| Formula | Symmetry | Case | Theory | Result |
|---|---|---|---|---|
| RuNiAl₆ | P-6m2 | - | DFT (PBE) | density of states within about 0.4 eV of the Fermi level 0.299 states/eV per atom |
| Co₂NiSi₆ | P-3m1 | iron dopant on a cobalt site (FeCo), 25% Fe | WC | density of states within about 0.4 eV of the Fermi level 0.309 states/eV per atom |
| MnFeCo₆Pt₂Ni₆ | I-42m | - | DFT (PBEsol) | density of states within about 0.4 eV of the Fermi level 1.195 states/eV per atom; spin polarisation near the Fermi level -41.76 %; largest spin moment on one atom 2.738 μB; energy of mixing from FeCo3PtNi3 and MnCo3PtNi3 in the P-4m2 structure 0.449 meV/atom |
| Al4HfZrC5 | R3m | neutral Al vacancy (site 1 of 4), 33-atom cell | r2SCAN meta-GGA | density of states within about 0.4 eV of the Fermi level 0.248 states/eV per atom |
| WRu3O8 | R-3 | F substituting for O (next to 3 Ru), 12.5% F | DFT-LDA | density of states within about 0.4 eV of the Fermi level 0.549 states/eV per atom |
| PbSi₃Ge₄ | P-4m2 | neutral silicon-on-germanium antisite (SiGe) (next to 2 Pb and 2 Si), 32-atom cell | revPBE | density of states within about 0.4 eV of the Fermi level 0.082 states/eV per atom |
| titanium monosilicide | Cmmm | - | DFT (PBEsol) | density of states within about 0.4 eV of the Fermi level 0.593 states/eV per atom |
| NbMoC2 | P-3m1 | neutral C interstitial, 36-atom cell | rev-vdW-DF2 | density of states within about 0.4 eV of the Fermi level 0.523 states/eV per atom |
| Hf3NbC4 | R-3m | P substituting for C (next to 6 Hf), 1 in 16 | r2SCAN meta-GGA | density of states within about 0.4 eV of the Fermi level 0.207 states/eV per atom |
| CoNiSi₄ | I4₁/amd | - | DFT-LDA | density of states within about 0.4 eV of the Fermi level 0.197 states/eV per atom |
| HfMoC | P31m | silicon dopant on a carbon site (SiC) (site 1 of 2), 1 in 9 | DFT (PBE) | density of states within about 0.4 eV of the Fermi level 0.579 states/eV per atom |
| C15 CaAl2 | Fd-3m | Si substituting for Al, 1 in 16 | DFT (PBEsol) | density of states within about 0.4 eV of the Fermi level 0.483 states/eV per atom |